Calculated properties

## cubic Al1 Sc1 (Pm$\bar{3}$m, No. 221), freestanding nanowire (growth direction [100], diameter 0.47 nm), 3 atoms per repeat, as Al2Sc
RPBE on rescaled r2SCAN geometries results
remark: the relaxation wasn't fully converged
g(E$_F$), electronic density of states per atom at the Fermi level: 0.996 states/(eV atom)

## gaseous Nb(NH2)4, name: tetraamidoniobium
binary-encounter-Bethe (BEB) theory on G0W0 levels//ωB97X-D3(BJ) results
remark: not checked against measurements
total electron-impact ionization cross section Q$_{ion}$(50 eV): 17.4 Å²
total electron-impact ionization cross section Q$_{ion}$(70 eV): 18.2 Å²
total electron-impact ionization cross section Q$_{ion}$(100 eV): 17.7 Å²
total electron-impact ionization cross section Q$_{ion}$(200 eV): 14.0 Å²
total electron-impact ionization cross section Q$_{ion}$(500 eV): 8.26 Å²
total electron-impact ionization cross section Q$_{ion}$(1000 eV): 5.01 Å²

## shorted thin-film capacitor of wurtzite-structured Al$_{0.67}$Sc$_{0.33}$N(0001) with Ti-terminated TiN(111) as top and bottom electrodes, 8 cation planes thick, ordered alloy with zigzag chains of the rarer cation, rock-salt TiN strained to fit the film, single domain, with Mg in place of all the outermost cations at its top interface, polarized toward the top interface, planes counted from the interface that the polarization points away from
r2SCAN+rVV10 results
remark: not checked against measurements; the electrode is strained by up to 5.6%; an interface reacted
out-of-plane polar cation–anion displacement in cation layer 1: 0.62 Å
out-of-plane polar cation–anion displacement in cation layer 2: 0.51 Å
out-of-plane polar cation–anion displacement in cation layer 3: 0.52 Å
out-of-plane polar cation–anion displacement in cation layer 4: 0.53 Å
out-of-plane polar cation–anion displacement in cation layer 5: 0.52 Å
out-of-plane polar cation–anion displacement in cation layer 6: 0.51 Å

## amorphous In-Ga-Zn-O (In:Ga:Zn = 2:1:1), O atom (neighbours Ga at 1.90 Å (which has 4 O), In at 2.11 Å (5 O), In at 2.21 Å (6 O), Zn at 2.25 Å (5 O); 3.72 Å from the defect) at an O vacancy (charge 0; the missing O was bonded to 2 In, 1 Ga and 1 Zn; nearest metals Ga at 2.2 Å, Zn at 2.2 Å, In at 2.3 Å, In at 2.6 Å and In at 3.0 Å), 1 eV broadening, energy scale calibrated to ZnO's measured peak
LAK with a full core hole on r2SCAN geometries results
remark: such values missed their lab check; a learned potential made the glass; includes a lasting rearrangement of the glass
E$_{onset}$ (O K-edge, σ = 0.25 Mb): 532.21 eV
center of mass of the O K-edge XAS spectrum between 528 and 548 eV: 538.24 eV
O K-edge XANES peak energy (peak 1 of 3): 535.1 eV
O K-edge XAS peak position (peak 2 of 3): 537.9 eV
O K-edge photoabsorption peak location (no. 3 of 3): 542.8 eV

## reaction Ru(Me-amd)2(CO)2* → Ru(CH3NC(CH3)NCH2)(Me-amd)(CO)2* + H* on Ru(0001) precovered with 5.0 H per nm², 1.59 nm² cell, Me-amd: N,N'-dimethylacetamidinate
RPBE//rev-vdW-DF2 results
remark: the search may have missed a lower arrangement of the layer; the clean surface was searched harder than the layer
TS energy shift, covered minus clean surface, gas-referenced: 0.30 eV

## substitutional fluorine impurity (F_O) in amorphous In-Ga-Zn-O of composition In:Ga:Zn = 1:3:2, at an O site originally bonded to Ga at 1.84 Å, Zn at 1.88 Å, In at 2.22 Å
HISS results
remark: a learned potential made the glass; not checked against measurements; one site in one model
Fermi level, counted upwards from the conduction band minimum, at which the ion takes two electrons and parts into a neutral O vacancy and a distant ion (charge +1): -0.04 eV

## cubic Ru1 Si1 (Pm$\bar{3}$m, No. 221), freestanding nanowire (growth direction [111], diameter 0.87 nm), 24 atoms per repeat, as Ru12Si12
PBEsol on rescaled r2SCAN geometries results
remark: not checked against measurements
E − E$_{bulk}$ per atom at 0 K: 0.865 eV atom⁻¹
effective surface energy γ$_{eff}$ at 0 K (excess energy per nominal area): 2.43 J/m^2

## single Cr adatom on bare CoSi2(111), ending in a Si-Co-Si trilayer
transition-state theory on RPBE with r2SCAN+rVV10's prefactor results
remark: the same calculation in r2SCAN+rVV10 missed its lab check on barriers; functionals disagree on its spin
adatom hop rate per path along the easy diffusion direction at 25 °C: 3.7e-07 s⁻¹
adatom hop rate per path along the easy diffusion direction at 100 °C: 0.0029 s⁻¹
adatom hop rate per path along the easy diffusion direction at 250 °C: 78 s⁻¹
adatom hop rate per path along the easy diffusion direction at 400 °C: 22000 s⁻¹

## gaseous BMe3(OMe2), name: (dimethyl ether)trimethylboron
binary-encounter-Bethe (BEB) theory on G0W0 levels//ωB97X-D3(BJ) results
remark: not checked against measurements
electron energy at the ionization cross section maximum: 74 eV

## wurtzite GaN (P63mc), Fe on Ga's site next to interstitial Be, in its lowest form at each charge
HSE06 results
remark: not checked against measurements
P$_{min}$ (q = +1, E$_F$ at VBM), lowest principal value of the elastic dipole tensor P$_{ij}$ (P > 0 for expansion): 7.2 eV
middle of the three eigenvalues of the elastic dipole P, charge state q = +1, Fermi level pinned at the VBM, P > 0 for expansion: 7.6 eV
highest principal component of the elastic dipole tensor, P$_{max}$ (charge state +1, Fermi level at the valence band maximum, positive for expansion of the host): 12.1 eV

## the reaction Ni(CH3C(O)CHC(CH2)O)* → Ni* + CH3C(O)CHC(CH2)O* on Ni/Si-terminated NiSi(010) (axes b < a < c)
RPBE//rev-vdW-DF2 results
remark: this method puts whole depositions too far uphill
reaction energy E$_{rxn}$, non-interacting separate adsorbates: -0.81 eV

## an extra In atom in amorphous LaAlO3, charge +2, mean over cells' lowest sites
r2SCAN results
remark: this method missed its lab check; a learned potential made the glass
d$_{NN}$ of In: 2.09 Å